[DFT (r2SCAN)] Gd2Ge2O7 (space group P1): E_form = -2.77 eV per atom
[hybrid DFT (HSE06)] tetragonal LiLuMo₂O₈ (space group I4̄, tetragonal): E_form = -2.39 eV per atom
[DFT (r2SCAN)] orthorhombic La₄O₄Se₂S (space group Amm2, orthorhombic): E_form = -3.13 eV per atom
[DFT (r2SCAN)] NiAs-type IrSn: E_form = -0.25 eV per atom
[hybrid DFT (HSE06)] trigonal MgZn₂N₂ (space group P3̄m1, trigonal): E_form = -0.20 eV per atom
[r2SCAN+D3] trigonal NaBaAsS₃ (space group P3̄, trigonal): E_form = -1.33 eV per atom
[DFT (r2SCAN)] ZnSc4N3 (space group P63/mmc): E_form = -1.67 eV per atom
[r2SCAN+D4] tetragonal Ag₂MgIn₄Te₄Se₄ (space group P4̄2m, tetragonal): E_form = -0.59 eV per atom
[r2SCAN+U] rhombohedral W₃TeO₁₂ (space group R3̄, rhombohedral): E_form = -1.89 eV per atom
[HSEsol] monoclinic Na₂BiTi₂TaO₃F₁₂ (space group Cc, monoclinic): E_form = -3.17 eV per atom
[DFT (PBEsol)] monoclinic U₂Cr₂C₃ (space group C2/m, monoclinic): E_form = -0.32 eV per atom
[r2SCANh] Zn4Ta2O9 (space group P-3c1): E_form = -2.33 eV per atom
[hybrid DFT (HSE06)] triclinic KCaVO₄ (space group P1̄, triclinic): E_form = -2.67 eV per atom
[DFT (r2SCAN)] Si2ON2 (space group Cmc21): E_form = -1.85 eV per atom [measured: formation enthalpy -1.84 eV/atom (sinoite, 298.15 K)]
[DFT (r2SCAN)] trigonal ZnBe₁₃S₁₅ (space group P3m1, trigonal): E_form = -1.10 eV per atom
[DFT (PBEsol)] trigonal Y₃N₂S (space group P3̄m1, trigonal): E_form = -1.96 eV per atom